DFT results

According to WC, the (110) surface plane of Rh-Ni-Al compound RhNi3Al4 in P4/mmm (10.2 Å thick film) (remark: doubtful: it includes the strain energy of another functional's geometry) has a specific surface energy of 1.81 J/m^2.
At the PBEsol+SOC level, the Tm-Zn-Sn compound TmZnSn2 in P4/nmm shows a net magnetic moment μ of 0.27 Bohr magnetons per atom.
At the PBEsol level, the (001) surface plane of Ti-Co-Zn compound Ti5Co6Zn in Immm (18.6 Å thick film) shows a mean NN distance of 2.456 angstrom, a slab thickness between the outermost nuclei of 16.77 angstrom and a shortest interatomic distance of 2.312 angstrom.
According to r2SCAN, the Ca-Au-Ag-Al compound CaAu2AgAl2 in P-3m1 has a formation energy per atom of -0.55 eV atom⁻¹.
At the PBEsol level, Ag7Cu2 in P-1 shows an atomic volume of 15.5 Å³ per atom.
According to r2SCAN, a Sc dopant on a Ti site in Ti-Mo-Mn compound TiMoMn4 in F-43m (site fraction 1/4) has an average DOS within approximately ±0.4 eV of the Fermi level of 1.353 states/eV per atom.
According to PBEsol, a neutral Ti vacancy (next to 2 C and 4 N) in CrTiCN in P-1 (32-atom cell) has a mean radial shift ⟨Δr⟩ of the defect's first neighbours (negative if inward) of 0.015 angstrom and a maximum displacement of a host atom from its unrelaxed position of 0.180 angstrom.
At the r2SCAN level, LaY6SbO12 in R-3 shows a density of 5.285 g/cc, a mean NN distance of 2.249 angstrom, a lattice constant a of 9.572 angstrom, a c-axis length of 11.71 angstrom, an average bond length from Sb to its 6 closest atoms of 2.313 angstrom and an average bond length from La to its 6 closest atoms of 2.358 angstrom.
At the LDA level, Rb2NbI6 in Fm-3m shows a formation energy per atom of -1.28 eV atom⁻¹.
According to HSE06, a neutral Mg vacancy in Sr2MgS3 in P-3m1 (24-atom cell, from the pure elements) (remark: doubtful: it includes the strain energy of another functional's geometry) has a ΔEf of 6.65 eV.
According to BEEF-vdW, SnSi3 (tin silicide) in P3m1 has an average DOS within approximately ±0.4 eV of the Fermi level of 0.092 states/eV per atom.
When GaAs0.75Sb0.25 (alloy, F-43m) is measured, the band gap is 1.08 eV (film, 300 K, photoemission). At the HISS level, a neutral Sb vacancy in Ga4As3Sb in I-42m (40 atoms per supercell) shows a calculated width of the largest electronic gap close to EF of 1.012 eV, a calculated ε(lowest unoccupied) − ε(highest occupied) of 0.000 eV, a net spin magnetic moment per cell of 1 Bohr magnetons and a largest atomic spin magnetic moment of 0.070 Bohr magnetons.
According to HSE06, the (110) surface of ThSb in Pm-3m (16.2 Å film) (remark: doubtful: it includes the strain energy of another functional's geometry) has a specific surface energy of 0.78 J/m^2.
At the HSE06 level, the (110) surface plane of Zr2HfCN2 in I4/mmm (6.9 Å thick film) shows an average DOS within approximately ±0.2 eV of the Fermi level of 0.179 states/eV per atom.
At the MACE-MPA-0 (machine-learned potential) level, a neutral vanadium-on-Al antisite defect in V3AlC2 (vanadium aluminum carbide) in P6_3/mmc (48-atom supercell, referenced to the pure elements) shows a ΔEf of 1.12 eV.
According to PBEsol+DMFT, a neutral Ge vacancy (next to 6 Co and 3 Mn) in MnCoGe (manganese cobalt germanide) in P31m (27 atoms per supercell) has a largest lasting magnetic moment of any d shell in the paramagnetic regime of 3.117 Bohr magnetons and a highest instantaneous on-site magnetic moment of the d electrons of 3.361 Bohr magnetons.